At the r2SCAN level, KSmP4O12 [C2/c] shows an elastic constant (C44) of 30.3 GPa, an elastic constant (C55) of 30.5 GPa, an elastic constant (C66) of 25.6 GPa, an elastic constant (C15) of -2.3 GPa, an elastic constant (C25) of 4.1 GPa and an elastic constant (C35) of -0.9 GPa.
According to r2SCAN+rVV10, PdAgCs2Cl5 [#123] has an electron density of states mass of 0.50 m_e, an effective density of conduction states at 300 K of 8.7e+18 per cm³, a distance to the next conduction band of 4.34 eV, a hole mass of 0.51 m_e, a hole density of states mass of 0.99 m_e and an effective density of valence states at 300 K of 2.5e+19 per cm³.
At the r2SCAN level, NiHfAs2 [#129] shows a states at Fermi level with spin-orbit coupling of 0.35 per eV per atom.
At the r2SCAN level, Zn5TiHf4 [#123] shows an electrons per atom (filled shells, Hf 5d) of 3.6, a band centre from the Fermi level (filled shells, Hf 5d) of -1.97 eV, an electrons per atom (filled shells, Ti 3d) of 3.2, a band centre from the Fermi level (filled shells, Ti 3d) of -1.42 eV, an electrons per atom (filled shells, Zn 3d) of 9.9 and a band centre from the Fermi level (filled shells, Zn 3d) of -7.42 eV.
According to r2SCAN, GaZn7Ba2 [#115] has an electrons per atom (filled shells, Ba 5p) of 6.0, a band centre from the Fermi level (filled shells, Ba 5p) of -13.53 eV, an electrons per atom (filled shells, Zn 3d) of 10, a band centre from the Fermi level (filled shells, Zn 3d) of -7.35 eV, an electrons per atom (filled shells, Ga 4s) of 1.7 and a band centre from the Fermi level (filled shells, Ga 4s) of -5.97 eV.
At the r2SCAN level, CuPd14As [#38] shows an electrons per atom (filled shells, As 4p) of 3.2 and a band centre from the Fermi level (filled shells, As 4p) of -5.12 eV.
According to r2SCAN, Pb3AlF9·H2O [#2] has a gap slope with pressure of 53.3 meV/GPa, a calculated gap slope with log volume of -2.92 eV and a hydrostatic bulk modulus of 54.7 GPa.
At the r2SCAN+rVV10 level, InK2RbCl6 [#146] shows a mean electron mass of 0.83 electron masses.
At the r2SCAN level, PbLiPO4 [#33] shows an energy above hull of 0.0 meV/atom, a cohesive energy of 5.01 eV/atom, a density of 5.57 g/cm³ and a formation energy with spin-orbit coupling of -2.223 eV/atom.
At the r2SCAN level, CuNi3Ca2Si4 [#115] shows a width of hyperbolic range of 0.00 eV and a mean interband ε2 from 800 to 2500 nm of 34.
At the r2SCAN level, FeCr3W2 [#166] shows a colour CIELAB (L*) of 82, a colour CIELAB (a*) of 0.00, a colour CIELAB (b*) of 2 and a colour CIELAB (C*) of 2.
At the r2SCAN level, Sc2MgCu2Au2Al [P-4m2] shows a wavelength (dip in reflectance) of 440 nm and a reflectance (dip in reflectance) of 35 %.
At the r2SCAN level, Sn4AgPd3Sr2 [#115] shows a colour CIELAB (L*) of 84, a colour CIELAB (a*) of -2, a colour CIELAB (b*) of 18 and a colour CIELAB (C*) of 18.
According to r2SCAN, Y2TaIr4Ge3 [P-4m2] has a mean Bader charge (Y) of 1.81 e, a mean Bader charge (Ta) of 1.35 e, a mean Bader charge (Ir) of -1.35 e and a mean Bader charge (Ge) of 0.14 e.
According to r2SCAN+rVV10, Tl5AsS4Cl2 [#38] has a hole mass (along a) of 0.47 m_e, a hole mass (along b) of 0.83 m_e and a hole mass (along c) of 1.1 m_e.
At the HSE06 level, CrIn2SbO8 [#65] shows a sizes of the largest moments within atomic spheres (Cr) of 1.05 μB and a sizes of the largest moments within atomic spheres (O) of 0.12 μB.